LiBaSb (lithium barium antimonide) in P6₃/mmc by HSE06 -> ΔEf -1.11 eV per atom
GaAl₄Sb₅ (gallium aluminum antimonide) in Imm2 by HSE06 -> ΔEf -0.28 eV per atom
Pb3GeO5 in P21 by PBEsol -> ΔEf -1.35 eV per atom
K₂NaCuF₆ elpasolite by r2SCAN+U -> ΔEf -2.58 eV per atom
Ti₄Al₅ intermetallic in I4/mmm by r²SCAN -> ΔEf -0.39 eV per atom
perovskite PbRuO3 in Pnma by r²SCAN -> ΔEf -1.13 eV per atom
Bi3GeS6 in Cmc21 by r2SCAN+rVV10 -> ΔEf -0.33 eV per atom
YPt2Sn in P63/mmc by r²SCAN -> ΔEf -1.08 eV per atom
MgIr3 in Imm2 by r²SCAN -> ΔEf -0.28 eV per atom
CuMg₃O₄ (copper magnesium oxide) in Pm3̄m by r2SCANh -> ΔEf -2.39 eV per atom
YRu₂SiC in Cmcm by r²SCAN -> ΔEf -0.70 eV per atom
Hg₂Ge₂As₃P in C2 by r2SCAN+rVV10 -> ΔEf 0.01 eV per atom
HfNb₃C₄ (hafnium niobium carbide) in C2/m by r²SCAN -> ΔEf -0.76 eV per atom
RbCuO (rubidium copper oxide) in I4/mmm by r2SCAN+U+rVV10 -> ΔEf -1.11 eV per atom
RbCuO₂ (rubidium copper oxide) in Cmcm by r²SCAN -> ΔEf -1.11 eV per atom
FeNi₇ intermetallic in Fm3̄m by r²SCAN -> ΔEf -0.05 eV per atom
Y₄AsS₃ in I4/mmm by r²SCAN -> ΔEf -2.17 eV per atom
Mg₂AlCr₃S₈ (magnesium aluminum chromium sulfide) in R3̄m by r²SCAN -> ΔEf -1.28 eV per atom
Au₃Ta₇O₁₉ (gold tantalum oxide) in P6₃/m by r2SCAN+rVV10 -> ΔEf -2.60 eV per atom
CrIrO4 in Cmmm by r²SCAN -> ΔEf -1.58 eV per atom
Ag₅Al₆ intermetallic in C2/m by r²SCAN -> ΔEf -0.01 eV per atom
PtTeBr₂ in P1̄ by r2SCAN+rVV10 -> ΔEf -0.40 eV per atom
NaY(SeO₃)₂ in R3 by r2SCAN+rVV10 -> ΔEf -1.87 eV per atom
zincblende BeO by r²SCAN -> ΔEf -2.97 eV per atom [experiment: BeO (P63mc): formation enthalpy = -610.9 kJ/mol, or -3.166 eV/atom (298 K)]